First-principles data

gas-phase reaction Zr(NEtMe)(OMe)3 → ZrH(OMe)3 + MeN=CHMe
functional: transition-state theory on ωB97M(2)//PBE0-D3(BJ)
remark: not checked against measurements; the saddle lies below the separated products
log10 of the HPL rate constant k∞ in s⁻¹ at 200 °C: -5.1
log10 of the HPL rate constant k∞ in s⁻¹ at 300 °C: -1.9
log10 of the HPL rate constant k∞ in s⁻¹ at 400 °C: 0.4

the reaction SiH3N(CH3)2* → SiH2N(CH3)2* + H* on Si-terminated PtSi(011) (axes b < a < c)
functional: harmonic transition-state theory on r2SCAN+rVV10//rev-vdW-DF2
remark: the same calculation in rev-vdW-DF2 missed its lab check on barriers; DFT didn't follow the whole path
base-10 logarithm of the forward reaction rate constant in s⁻¹ at 200 °C: 8.7
base-10 logarithm of the forward reaction rate constant in s⁻¹ at 300 °C: 9.3
base-10 logarithm of the forward reaction rate constant in s⁻¹ at 400 °C: 9.7
log10 of the reverse rate coefficient in s⁻¹ per surface site at 300 °C, for unit coverages of the reacting species: -1.1
log10 γ at 300 °C, γ = reaction probability per gas-surface collision: 0.0

OH on P's site in free-standing monolayer phosphorene
functional: HSE06
remark: such sites, shapes and spins missed their lab check
M_tot (spin only, q = 0): 0.0 Bohr magnetons
M_tot (spin only, q = -1): 1 Bohr magnetons

gaseous TiF4(PMe3)
functional: PBE0-D3(BJ)
r(Ti-F) between the central atom and the ligand: 1.770 Å
r(Ti-P) between the central atom and the ligand: 2.698 Å
q_IAO of the central Ti: 1.69 e
Bader charge of the central Ti atom: 2.45 e